Ba2MgCu3Sb2P2 (Pmm2), 1 + 1 superlattice
functional: PBEsol
mean interatomic distance between phosphorus and its 4 nearest neighbouring atoms: 2.567 Å